| Formula | Space group | Method | Remark | Heat of formation [eV/atom] |
|---|---|---|---|---|
| ordered Sn1.5Si1.5N4 | R-3m, rhombohedral | MACE-MPA-0 (machine-learned potential) | - | -0.4 |
| Ga3P2As | C222, orthorhombic | OFR2 | doubtful: it includes the strain energy of another functional's geometry | -0.4 |